{"compound": "Mg2CdO3", "space_group": "P-3m1", "system": "at 600 K", "method": "r2SCAN meta-GGA", "κL along a [W m-1 K-1]": 5.6, "b-axis lattice thermal conductivity [W m-1 K-1]": 5.6, "κL,c [W m-1 K-1]": 3.7}
{"compound": "TiPN3", "space_group": "Amm2, no. 38", "system": "temperature: 300 K", "method": "r2SCAN meta-GGA", "κph [W m-1 K-1]": 20, "lattice thermal conductivity without isotope scattering [W m-1 K-1]": 20, "lattice thermal conductivity κL for 100 nm grains [W m-1 K-1]": 15, "phonon thermal diffusivity [mm²/s]": 10, "constant-volume heat capacity [MJ/(m³ K)]": 2.00, "heat-capacity-weighted relative anharmonic linewidth (% of phonon frequency)": 1.7}
{"compound": "BaZnSi3O8", "space_group": "P-1, no. 2", "system": "temperature: 300 K", "method": "r2SCAN meta-GGA", "κph [W m-1 K-1]": 1.6, "lattice thermal conductivity without isotope scattering [W m-1 K-1]": 1.6, "lattice thermal conductivity κL for 100 nm grains [W m-1 K-1]": 1.4, "phonon thermal diffusivity [mm²/s]": 0.86, "constant-volume heat capacity [MJ/(m³ K)]": 1.90, "heat-capacity-weighted relative anharmonic linewidth (% of phonon frequency)": 3.8}
{"compound": "SrYCuS3", "space_group": "P21/m", "system": "at 300 K", "method": "r2SCAN meta-GGA", "κL along a [W m-1 K-1]": 1.9, "b-axis lattice thermal conductivity [W m-1 K-1]": 3.2, "κL,c [W m-1 K-1]": 1.9}
{"compound": "Sr3CaSn4O12", "space_group": "Pm, no. 6", "system": "temperature: 600 K", "method": "r2SCAN meta-GGA", "κL along a [W m-1 K-1]": 2.6, "b-axis lattice thermal conductivity [W m-1 K-1]": 2.5, "κL,c [W m-1 K-1]": 2.5}
{"compound": "L10 NiCu", "space_group": "P4/mmm", "system": "at 300 K", "method": "r2SCAN meta-GGA", "remark": "metallic, and in good metals electrons carry most of the heat; the lattice part leaves out scattering by electrons, so may be too high", "κph [W m-1 K-1]": 22, "lattice thermal conductivity without isotope scattering [W m-1 K-1]": 24, "lattice thermal conductivity κL for 100 nm grains [W m-1 K-1]": 19, "phonon thermal diffusivity [mm²/s]": 6.3, "constant-volume heat capacity [MJ/(m³ K)]": 3.52, "heat-capacity-weighted relative anharmonic linewidth (% of phonon frequency)": 1.1}
{"compound": "ScVO4", "space_group": "Cmcm, no. 63", "system": "temperature: 600 K", "method": "r2SCAN meta-GGA", "κph [W m-1 K-1]": 5.0, "lattice thermal conductivity without isotope scattering [W m-1 K-1]": 5.0, "lattice thermal conductivity κL for 100 nm grains [W m-1 K-1]": 4.1, "phonon thermal diffusivity [mm²/s]": 1.7, "constant-volume heat capacity [MJ/(m³ K)]": 2.88, "heat-capacity-weighted relative anharmonic linewidth (% of phonon frequency)": 3.3}
{"compound": "GaS", "space_group": "C2/m, no. 12", "system": "temperature: 600 K", "method": "r²SCAN+rVV10", "κph [W m-1 K-1]": 5.5, "lattice thermal conductivity without isotope scattering [W m-1 K-1]": 5.6, "lattice thermal conductivity κL for 100 nm grains [W m-1 K-1]": 3.9, "phonon thermal diffusivity [mm²/s]": 3.0, "constant-volume heat capacity [MJ/(m³ K)]": 1.85, "heat-capacity-weighted relative anharmonic linewidth (% of phonon frequency)": 1.5}